1. Mo (bcc) sigma-5 (310)[001] symmetric tilt boundary containing Nb, 0.78 nm² per solute atom: r2SCAN (remark: not checked against measurements) surface segregation energy from a substitutional site in bulk Mo, solute at its most stable site on either fracture surface (negative if bound) -0.23 eV
2. H-atom loss on electron ionization of gaseous SnHBr3 (products: SnBr3⁺ + H + 2 e⁻): r²SCAN-D4//ωB97X-D3(BJ) (remark: not checked against measurements) thermochemical reaction threshold ΔE(0 K) 10.99 eV
3. α-Al2O3(0001), hydroxylated, 15.3 bridging OH groups/nm², reaction O-H* + SiMe3(OEt) → O-SiMe3* + EtOH (first ligand exchange), cell cross-section 1.37 nm² parallel to the surface: r²SCAN+rVV10 length of the newly formed Si-O bond in the product 1.71 Å
4. SiMeCl3 adsorbed on bare Rh(111), molecular adsorbate, areal density 1.01 nm⁻²: vdW-DF2 (remark: the same calculation in r2SCAN+rVV10 missed its lab check; at best metastable, as a reacted form is lower in r2SCAN+rVV10) binding energy to the surface (negative if bound) -0.47 eV
5. one Y adatom on free-standing monolayer h-BN with a tetravacancy (one N and its three neighbours removed) whose 6 rim atoms each hold one H: rev-vdW-DF2 on r²SCAN+rVV10 geometries (remark: not checked against measurements) penetration barrier through the sheet from the landing site 0.70 eV, energy barrier for passing through the monolayer from its lowest-energy site 0.76 eV
6. pseudomorphic Pt film on monolayer WS2, θ = 3 ML: r²SCAN+rVV10 work function Φ 5.22 eV, nearest-neighbour distance between first-layer atoms and substrate S atoms 2.33 Å, Bader partial charge per atom in the first layer -0.03 e, abs(m_s) per atom in the topmost layer, Hirshfeld partitioning 0.00 Bohr magnetons, d-band center of the top layer relative to the Fermi level -2.07 eV
7. hydroxylated α-cristobalite SiO2(101) (4.9 OH/nm², single silanols), etch step (*CH2)SiF2(CH3) + HF(g) + NH3(g) → *CH3 + NH3(g) + SiF3(CH3)(g) (HF breaking the last Si-C back bond, with NH3 as the proton's relay), computational cell spanning 1.63 nm² in the surface plane: RPBE//r²SCAN+rVV10 (remark: r2SCAN+rVV10 missed its lab check on barriers; a higher saddle may lie on the way; the saddle covers only a later part of the step; the saddle covers only part of the step) E(TS) − E(adsorbed products) 2.67 eV
8. a-GeS2, one He atom: transition-state theory on r²SCAN on r²SCAN+rVV10 geometries (remark: not checked against measurements; a learned potential made the glass; uncertain by an order of magnitude or more; a real film may be far more permeable; in some cells a lower path may be missing) dilute-gas permeability at 25 °C (log10 of the value in mol/(m s Pa), median of 5 cells) -18.2, dilute-gas permeability at 200 °C (log10 of the value in mol/(m s Pa), median of 5 cells) -16.2, dilute-gas permeability at 400 °C (log10 of the value in mol/(m s Pa), median of 5 cells) -15.2
9. rutile TiO2 with 1 Mg for Ti and 2 Ta for Ti in 8 formula units, lowest arrangement found, stress-free, space group Imm2: DD-PBE0 on r²SCAN+rVV10 geometries (remark: not checked against measurements) calculated electronic band gap 3.44 eV
10. the gas-phase reaction HN(CH3)2 + SiH(OSiH3)3 → H2 + Si(OSiH3)3(N(CH3)2), second reactant: a molecular model of a hydride; surface modeled: silica: r²SCAN-D4//ωB97X-D3(BJ) (remark: not checked against measurements) Δ_rH(298 K) -71.7 kJ mol⁻¹
11. face-centred cubic iridium (111) with a thin melt-quenched Al2O3 cap layer, 49 atoms/nm² layer, averaged over 2 samples, 102 Å² surface cell: LAK + Boltzmann transport (remark: the same calculation in r2SCAN missed its lab check; a learned potential made the layer) 1 − p, with p the Fuchs specularity parameter (0 for specular reflection) 0.794, dρ/d(1/t) per surface in the thick-film limit 4.70 μΩ cm nm
12. BH3 on a Si(100)-(2×1) slab whose dimer atoms each carry one Cl, coverage 0.85 per nm², reacted: its B on 2 Si, inserted into a surface bond, and in the surface 1 Si-Si bond opened: rev-vdW-DF2//r²SCAN+rVV10 (remark: not checked against measurements; counts from the monomer, though the vapour can be largely dimers; other products may be lower) reactive adsorption energy relative to the gas-phase molecule (negative = exothermic) -0.42 eV
13. Al/F co-substituted polar orthorhombic ZrO2, Al at 12.5% of the cation sublattice and F at 6.25% of the anion sublattice, zero stress, one Zr28Al4O60F4 special quasirandom structure (SQS): LDA (remark: the polar phase is strongly distorted; a more distorted form of the stress-free polar phase is lower; linear only in small fields) mean static dielectric constant at fixed strain 30.7, long-axis (a) static dielectric constant, strain-clamped 19.3, constant-strain static dielectric constant, b-axis component 29.8, static dielectric constant along the polar c axis at fixed strain 42.9
14. the gas-phase reaction LaMeCl2 → LaCl2 + Me: a collision-limit estimate on ωB97M(2)//PBE0-D3(BJ) (remark: not checked against measurements) log10 of the upper limit to the high-pressure-limit rate constant (s⁻¹) at 200 °C -13.2, log10 of the upper limit to the high-pressure-limit rate constant (s⁻¹) at 300 °C -7.9, log10 of the upper limit to the high-pressure-limit rate constant (s⁻¹) at 400 °C -4.2
15. hydroxylated bixbyite Y2O3(111), with 3.1 bridging OH per nm², N atom (in C6H6N; bonded to H and C, and to Y of the surface) of the adsorbed product of the step OH* + aniline → NHPh* + H2O, coverage 0.52 per nm²: PBEsol ΔSCF on r²SCAN+rVV10 geometries (remark: its lab check passed, but had no case like this; the product may have lower forms) BE(N 1s) relative to E_vac of the surface prior to adsorption (single-line experimental calibration) 401.56 eV
16. SiF3CH3* → SiF2CH3* + F* on the Si-terminated tetragonal WSi2(112) surface: r²SCAN+rVV10//rev-vdW-DF2 (remark: the same calculation in rev-vdW-DF2 missed its lab check) transition-state energy relative to the adsorbed reactant 0.92 eV, transition-state level on the energy profile, with the gas-phase reactant as zero 0.58 eV